Calculations on an H atom (neighbours Ga at 1.64 Å (which has 3 O), Zn at 1.74 Å (4 O); nearest O at 2.54 and 2.68 Å) at an O vacancy holding two H (charge +2; as one H on metal and a hydroxyl; the missing O was bonded to 1 Ga and 2 Zn; nearest metals Ga at 2.1 Å, Zn at 2.2 Å, Zn at 2.5 Å, Zn at 3.3 Å and Ga at 3.9 Å) in amorphous InGaZnO4 of low density (5.53 g/cm³) with LAK on r2SCAN geometries (remark: such values missed their lab check, which had only other elements; a learned potential made the glass) yield a ²H C_Q of 0.079 MHz and an asymmetry η_Q of the quadrupole coupling tensor of 0.26.